{"compound": "Hf4AuAgAl6", "space_group": "C2/m", "system": "neutral Al vacancy (next to 2 Ag and 4 Al), 36-atom cell", "method": "DFT (PBE)", "DOS within ~0.4 eV of EF [states/eV per atom]": 0.724}
{"compound": "fluorite-type CoSi2", "space_group": "Fm-3m", "system": "Bi substituting for Si, 1 in 16", "method": "DFT (PBE)", "DOS within ~0.4 eV of EF [states/eV per atom]": 0.352}
{"compound": "orthorhombic TiZrSi4", "space_group": "F222", "system": "Ti-site W, 16.7% W doping", "method": "DFT-LDA", "DOS within ~0.4 eV of EF [states/eV per atom]": 0.334}
{"compound": "rhombohedral Co3Fe3O8", "space_group": "R-3m", "method": "DFT (PBEsol)", "DOS within ~0.4 eV of EF [states/eV per atom]": 0.679, "spin polarization ratio near the Fermi energy [%]": -79.53, "maximum atom-resolved spin moment [μB]": 3.387}
{"compound": "orthorhombic Zr2CN", "space_group": "Pmmm", "system": "+3% biaxial strain in the (100) plane ({110} of the parent cubic lattice)", "method": "DFT (PBE)", "DOS within ~0.4 eV of EF [states/eV per atom]": 0.259}
{"compound": "cubic Sn", "space_group": "Ia-3", "method": "DFT (PBEsol)", "DOS within ~0.4 eV of EF [states/eV per atom]": 0.296}
{"compound": "orthorhombic MoNbN2", "space_group": "Pmm2", "system": "N-site C (next to 2 Mo and 4 Nb), 25% C doping", "method": "DFT (PBE)", "DOS within ~0.4 eV of EF [states/eV per atom]": 0.249}
{"compound": "Sn2CGe", "space_group": "P-4m2", "system": "Sb substituting for Sn, 1 in 16", "method": "DFT (PBEsol)", "DOS within ~0.4 eV of EF [states/eV per atom]": 0.209}
{"compound": "monoclinic B8N7P", "space_group": "Pm", "method": "r2SCAN meta-GGA", "remark": "doubtful: the average over energy may be far from the value at the Fermi level itself, and can even change the other way", "DOS within ~0.4 eV of EF [states/eV per atom]": 0.002}
{"compound": "gamma′-PdFe3N", "system": "N-site O, 25% O doping", "method": "PW91", "DOS within ~0.4 eV of EF [states/eV per atom]": 0.891, "spin polarization ratio near the Fermi energy [%]": -61.26, "total magnetic moment per cell [μB]": 32.08, "maximum atom-resolved spin moment [μB]": 2.530}
{"compound": "tetragonal Ga2Sc2Mg", "space_group": "P4/mbm", "method": "DFT (PBEsol)", "DOS within ~0.4 eV of EF [states/eV per atom]": 0.706}
{"compound": "trigonal NbHfN2", "space_group": "P3m1", "method": "DFT (PBEsol)", "remark": "doubtful: the average over energy may be far from the value at the Fermi level itself, and can even change the other way", "DOS within ~0.4 eV of EF [states/eV per atom]": 0.346}